First-principles data

1. MgCoGa₄ (Pmma): DFT-r2SCAN shear modulus 46.4 GPa, Young's modulus 119 GPa, Poisson ratio 0.28, density 6.35 g/cm³, hydrostatic bulk modulus 91.9 GPa, universal anisotropy index 0.25